{"formula": "interstitial H near the interface of amorphous Al2O3 on ZnO(11-20)", "case": "site in a-Al2O3 at 1.9 Å from interface no. 1, bound to 1 O in the +1 state and to 1 Al in the -1 state", "xc": "HISS", "remark": "one site in one model; a metastable level in HSE06; the same calculation in HSE06 missed its lab check", "defect transition level (0/-1) above EV of ZnO [eV]": 2.22}